r²SCAN run on potassium dawsonite (KAl(CO₃)(OH)₂) finished: rms vibrational amplitude of H in the a direction at 298 K = 0.182 angstrom, b-axis RMS displacement of H at 298 K = 0.143 angstrom, rms displacement of H along c at 298 K = 0.158 angstrom, rms vibrational amplitude of C in the a direction at 298 K = 0.131 angstrom, b-axis RMS displacement of C at 298 K = 0.088 angstrom, rms displacement of C along c at 298 K = 0.100 angstrom